Calculated properties

reaction Rh(MeCp)(chd)* + H* → Rh(chd)* + MeCpH* on Rh(100), MeCpH: 1-methylcyclopentadiene, chd: 1,3-cyclohexadiene by r2SCAN+rVV10//rev-vdW-DF2 (remark: this method puts whole depositions too far uphill; an adsorbed state has a lower form, perhaps behind a barrier) -> surface reaction energy ΔE, each adsorbate in its own cell -2.38 eV